Simulation summary

Formula; Symmetry; Functional; m*_max (electrons and holes, all directions) [mₑ]
Ag₂HgSSnTe₃; #8; r2SCAN+rVV10; 1.52